DFT results

[transition-state theory on r2SCAN+rVV10] bare Mo(110), reaction Mo(CO)6 → Mo(CO)5* + CO* at a full inhibitor layer of pivalic acid (bound by tBuCOOH → C5H9O* + O* + ½ H2; 2.6 per nm²), 1.54 nm² cell, gas at 10 Pa (remark: not checked against measurements; with estimated vibrations): log10 of the net turnover frequency in s⁻¹ at 150 °C, neglecting competing reactions = -28.0, log10 of the net turnover frequency in s⁻¹ at 250 °C, neglecting competing reactions = -23.4, log10 of the net turnover frequency in s⁻¹ at 350 °C, neglecting competing reactions = -20.2
[transition-state theory on optB88-vdW//r2SCAN+rVV10] native oxide of tungsten, modeled as amorphous WO3 with 4.1 OH per nm², reaction Ru(C6H6)(chd) → Ru(C6H6)* + chd (Ru(C6H6)(chd) = (benzene)(1,3-cyclohexadiene)ruthenium), 1.46 nm² periodic slab, gas held at 10 Pa (remark: r2SCAN+rVV10 missed its lab check on sticking probabilities; a lower path may exist; from a constrained structure, not a true saddle; its electronic state is in doubt; may be too low, as electrons probably enter the slab's coarsely sampled conduction band; one patch of a glass that a learned potential made; with estimated vibrations): log10 of the net turnover frequency in s⁻¹ at 150 °C, neglecting competing reactions = -6.8, log10 of the net turnover frequency in s⁻¹ at 250 °C, neglecting competing reactions = -5.8, log10 of the net turnover frequency in s⁻¹ at 350 °C, neglecting competing reactions = -5.1, log10 of the net turnover frequency in s⁻¹ at 450 °C, neglecting competing reactions = -4.5
[transition-state theory on rev-vdW-DF2//r2SCAN+rVV10] amorphous Al2O3 with 7.2 OH per nm², reaction AlMe3 → AlMe2* + Me* (AlMe3 = trimethylaluminium) at a full inhibitor layer of bis(dimethylamino)dimethylsilane (bound by SiMe2(NMe2)2 + H* → SiC4H12N* + C2H7N; 1.8 per nm²), less one molecule per cell,, 1.11 nm² cell, gas at 10 Pa (remark: not checked against measurements; one patch of a glass that a learned potential made; the product can fall back, so it assumes a further step that takes 1 s; the slab has a lower form; with estimated vibrations): log10 of the net turnover frequency in s⁻¹ at 150 °C, neglecting competing reactions = 0.6, log10 of the net turnover frequency in s⁻¹ at 250 °C, neglecting competing reactions = -0.1, log10 of the net turnover frequency in s⁻¹ at 350 °C, neglecting competing reactions = -2.5
[transition-state theory on HSE06-D3(BJ)//r2SCAN+rVV10] a-Si3N4 with 4.3 NH2/nm² and 4.3 NH/nm², reaction [C2H3O2]* + HfI4 → I* + [C2H3O2]HfI3 at a full inhibitor layer of acetic acid (bound by AcOH + NH2* → C2H3O2* + NH3; 4.3 per nm²), 1.16 nm² periodic slab, gas held at 10 Pa (remark: not checked against measurements; its edge-sharing tetrahedra may be unusually reactive; one patch of a glass that a learned potential made; the slab has a lower form; with estimated vibrations): log10 of the net turnover frequency in s⁻¹ at 150 °C, neglecting competing reactions = -21.3, log10 of the net turnover frequency in s⁻¹ at 250 °C, neglecting competing reactions = -14.9, log10 of the net turnover frequency in s⁻¹ at 350 °C, neglecting competing reactions = -12.3
[transition-state theory on r2SCAN+rVV10] clean cobalt (0001) surface, reaction [C2H3O2]* + MoCl5 → Cl* + [C2H3O2]MoCl4* at a full inhibitor layer of acetic acid (bound by AcOH → C2H3O2* + ½ H2; 6.8 per nm²), less one molecule per cell,, 1.47 nm² periodic slab, gas held at 10 Pa (remark: not checked against measurements; from a constrained structure, not a true saddle; the adsorbed precursor is ionized, so this holds only at about one per cell; the product can fall back, so it assumes a further step that takes 1 s; the rate leaves out the wait in a deeper state, so may be far too fast; the top may be a constrained point on the way into the layer; with estimated vibrations): log10 of the net turnover frequency in s⁻¹ at 250 °C, neglecting competing reactions = 3.6, log10 of the net turnover frequency in s⁻¹ at 400 °C, neglecting competing reactions = 2.5, log10 of the net turnover frequency in s⁻¹ at 550 °C, neglecting competing reactions = 0.0
[transition-state theory on r2SCAN+rVV10] clean copper (111) surface, reaction MeSO3H → CH3O3S* + H* (by C-H scission; MeSO3H = methanesulfonic acid), 0.88 nm² periodic slab, gas held at 10 Pa (remark: this method missed its lab check on sticking probabilities; assumes that the H is carried off; with estimated vibrations): log10 of the net turnover frequency in s⁻¹ at 150 °C, neglecting competing reactions = -6.9, log10 of the net turnover frequency in s⁻¹ at 250 °C, neglecting competing reactions = -5.6, log10 of the net turnover frequency in s⁻¹ at 350 °C, neglecting competing reactions = -4.6, log10 of the net turnover frequency in s⁻¹ at 450 °C, neglecting competing reactions = -3.9
[transition-state theory on r2SCAN+rVV10] clean (001) surface of C54-TiSi2, reaction Hf(NMe2)4 → C8H23HfN4* + H* (by C-H scission; Hf(NMe2)4 = tetrakis(dimethylamido)hafnium) at a full inhibitor layer of bis(dimethylamino)dimethylsilane (bound by SiMe2(NMe2)2 → SiC4H12N* + C2H6N*; 1.3 per nm²), 1.57 nm² periodic slab, gas held at 10 Pa (remark: not checked against measurements; a product has no bond to the surface, and might desorb; assumes that the H is carried off; the slab has a lower form; with estimated vibrations): log10 of the net turnover frequency in s⁻¹ at 150 °C, neglecting competing reactions = -18.6, log10 of the net turnover frequency in s⁻¹ at 250 °C, neglecting competing reactions = -16.4, log10 of the net turnover frequency in s⁻¹ at 350 °C, neglecting competing reactions = -14.9
[transition-state theory on rev-vdW-DF2//r2SCAN+rVV10] amorphous SiO2 film surface with an areal OH density of 4.1/nm², reaction O-[C5H15N2Si]* + HfCl4 → O-HfCl3* + [C5H15N2Si]Cl at a full inhibitor layer of tris(dimethylamino)(methyl)silane (bound by SiMe(NMe2)3 + H* → SiC5H15N2* + C2H7N; 1.4 per nm²), 1.45 nm² periodic slab, gas held at 10 Pa (remark: not checked against measurements; an unconfirmed saddle; one patch of a glass that a learned potential made; other bonds change too; the slab has a lower form; with estimated vibrations): log10 of the net turnover frequency in s⁻¹ at 150 °C, neglecting competing reactions = -11.3, log10 of the net turnover frequency in s⁻¹ at 250 °C, neglecting competing reactions = -9.2, log10 of the net turnover frequency in s⁻¹ at 350 °C, neglecting competing reactions = -7.8
[transition-state theory on rev-vdW-DF2//r2SCAN+rVV10] clean TiN(100), reaction Ru(EtCp)2 → C14H17Ru* + H* (by C-H scission, on the surface's metal atoms; Ru(EtCp)2 = bis(ethylcyclopentadienyl)ruthenium) at a full inhibitor layer of hexamethyldisilazane (bound by SiMe3(NHSiMe3) → Si2C6H18N* + ½ H2; 1.7 per nm²), less one molecule per cell,, 1.78 nm² periodic slab, gas held at 10 Pa (remark: not checked against measurements; assumes that the H is carried off; from a constrained structure, not a true saddle; its electronic state is in doubt; other bonds change too; with estimated vibrations): log10 of the net turnover frequency in s⁻¹ at 150 °C, neglecting competing reactions = 0.6, log10 of the net turnover frequency in s⁻¹ at 250 °C, neglecting competing reactions = 0.2, log10 of the net turnover frequency in s⁻¹ at 350 °C, neglecting competing reactions = 0.0
[transition-state theory on optB88-vdW//r2SCAN+rVV10] amorphous TiO2 film surface with an areal OH density of 4.1/nm², reaction O-H* + Mo(MeCp)(CO)2(NO) → O-Mo(CO)2(NO)* + MeCpH (Mo(MeCp)(CO)2(NO) = dicarbonyl(methylcyclopentadienyl)(nitrosyl)molybdenum), 1.46 nm² periodic slab, gas held at 10 Pa (remark: r2SCAN+rVV10 missed its lab check on sticking probabilities; one patch of a glass that a learned potential made): log10 of the net turnover frequency in s⁻¹ at 150 °C, neglecting competing reactions = -2.1, log10 of the net turnover frequency in s⁻¹ at 250 °C, neglecting competing reactions = -1.2, log10 of the net turnover frequency in s⁻¹ at 350 °C, neglecting competing reactions = -0.7, log10 of the net turnover frequency in s⁻¹ at 450 °C, neglecting competing reactions = -0.6
[transition-state theory on r2SCAN+rVV10] hydroxylated monoclinic ZrO2 (-111) surface with a bridging OH density of 4.5 nm⁻², reaction [C4H11O3P]* + Ru(tmm)(CO)3 → [C4H11O3P]Ru(tmm)(CO)2* + CO (Ru(tmm)(CO)3 = tricarbonyl(trimethylenemethane)ruthenium) at a full inhibitor layer of butylphosphonic acid (bound by BuPO3H2 + OH* → PC4H10O3* + H2O; 4.5 per nm²), 1.33 nm² periodic slab, gas held at 10 Pa (remark: not checked against measurements; an unconfirmed saddle; the reference layer relaxed to a lower form; the separated products may be too high; with estimated vibrations): log10 of the net turnover frequency in s⁻¹ at 150 °C, neglecting competing reactions = -21.5, log10 of the net turnover frequency in s⁻¹ at 250 °C, neglecting competing reactions = -17.3, log10 of the net turnover frequency in s⁻¹ at 350 °C, neglecting competing reactions = -14.5
[transition-state theory on optB88-vdW//r2SCAN+rVV10] clean ruthenium (0001) surface, reaction [C6H15O3Si]* + Ru(EtCp)2 → EtCp* + [C6H15O3Si]Ru(EtCp)* (Ru(EtCp)2 = bis(ethylcyclopentadienyl)ruthenium) at a full inhibitor layer of trimethoxy(propyl)silane (bound by Si(nPr)(OMe)3 → SiC6H15O3* + ½ H2; 1.9 per nm²), 1.57 nm² periodic slab, gas held at 10 Pa (remark: not checked against measurements; a higher saddle may lie on the way; the product can fall back, so it assumes a further step that takes 1 s; with estimated vibrations): log10 of the net turnover frequency in s⁻¹ at 150 °C, neglecting competing reactions = -35.9, log10 of the net turnover frequency in s⁻¹ at 250 °C, neglecting competing reactions = -31.9, log10 of the net turnover frequency in s⁻¹ at 350 °C, neglecting competing reactions = -29.1